Simulation summary

Q: What does r2SCAN give for the (110) surface of strontium copper sulfide (SrCu2S2) [I4_1/amd]?
A: The surface energy is 0.47 J/m2.

Task: estimate the r2SCAN result for intermetallic NbPt6Ga [P4/mmm].
Answer: shear modulus 89 GPa and Young's modulus 240 GPa

Q: What does r2SCAN give for yttrium aluminum silicide (Y2AlSi2) [Immm]?
A: The formation energy is -0.78 eV/atom.

Q: What does r2SCAN give for strontium copper germanide (SrCuGe3) [I4mm]?
A: The shear modulus is 36 GPa and the Young's modulus is 93 GPa.